* α-cristobalite SiO2(101) surface with 4.9 single silanol groups per nm², O atom (in C4H10AlO4; bonded to C and O) of the adsorbed product of the step O-AlMe(OiPr)* + O3 → O-AlMe(OCMe2-OOOH)* (earlier: AlMe2(OiPr) monomer binds at O-H and loses Me as CH4), coverage = 0.61/nm2: r2SCAN on r2SCAN+rVV10 geometries (remark: the product may have lower forms) Bader charge of O (ground state) -0.57 e, Bader charge of O (with the core hole, counting its charge) -0.32 e, adsorbate's gain of Bader electrons with the core hole (which overstates the charge transfer) 0.09